Calculated properties

Formula & Case & Functional & Remark & Energy of the transition state less that on the clean surface, both relative to the gas [eV] \\
\hline
the reaction SiH2I2* → SiHI2* + H* on Si-terminated PtSi(011) (axes b < a < c) precovered with 3.8 CH3 per nm² & 1.58 nm² cell & optB88-vdW//rev-vdW-DF2 & the same calculation in rev-vdW-DF2 missed its lab check on clean surfaces' barriers; it binds differently on the clean surface & -0.25 \\